First-principles data

formula	symmetry	system	method	remark	surface energy σ [J/m^2]
Ru4FeIr4	I4/mmm	(101) surface plane, 3.4 Å thick	HSE06	doubtful: it includes the strain energy of another functional's geometry	2.97